First-principles data

CuAu5 in #65 by r2SCAN meta-GGA → density of states N(E) averaged over approximately E_F ± 0.2 eV 0.257 states/eV per atom